Simulation summary

Mg2GeSiAs4 (I-4) by PBEsol -> enthalpy of formation -0.26 eV per atom
Pd2CuIn (I4/mmm), neutral copper on the indium site (Cu_In), 32 atoms per supercell by HSE06 -> DOS within ~0.4 eV of E_F 0.204 states/eV per atom
KBaVF6 (P3m1) by GAM -> largest on-site spin moment 1.900 Bohr magnetons
Zr4NbC4(001) surface (I4/m), 9.3 Å thick layer by PBEsol -> computed E_gap 0.00 eV
BiAlO3(001) surface (Pcca), 14.7 Å thick layer by HSE06 -> computed min. direct gap 3.318 eV
Ag4Cu3(100) surface (C2/m), 9.4 Å thick layer by HSE06 (remark: doubtful: it includes the strain energy of another functional's geometry) -> E_surf 0.96 J m⁻²
LaFeCN (P4/nmm), (100) surface, 3.6 Å film by MS1 -> WF 2.59 eV
ScZrCu4Ga2(11-20) surface (P-6m2), 6.2 Å thick layer by r2SCAN -> E_surf 1.75 J m⁻²
LaZnAl (C2/m) by TM -> DOS within ~0.4 eV of E_F 0.581 states/eV per atom
TaW7 (Pm-3), hafnium on the tantalum site (Hf_Ta), 1 of 8 replaced by AM05 (remark: doubtful) -> DOS within ~0.4 eV of E_F 0.524 states/eV per atom
Nb3W3Ga2 (R32) by SevenNet-l3i5 (machine-learned potential) -> transverse wave speed c_T in a polycrystalline solid 2.332 km s⁻¹, elastic Debye temperature θ_D 306.2 K
Ga2Al3(10-11) surface (R-3m), 10.0 Å thick layer by PBEsol+D3(BJ) -> WF 4.25 eV
Mg2Cd3SeTe4 (R3m) by r2SCAN -> mean atomic volume 33.2 Å^3/atom
BiTaO4 (Cm) by HISS -> computed E_gap 4.81 eV [lab value: BiTaO4 (phase not stated): band gap = 2.7 eV]
Li3LaAs2(10-10) surface (P-3m1), 11.2 Å thick layer by HSE06 -> computed E_gap 0.78 eV
potassium niobium oxide (Amm2), germanium on the niobium site (Ge_Nb), 1 of 8 replaced by AM05 (remark: doubtful: the moment doesn't fit the electron count, so bands are partly filled on this k-mesh) -> M_tot per cell 0.555 Bohr magnetons, largest on-site spin moment 0.057 Bohr magnetons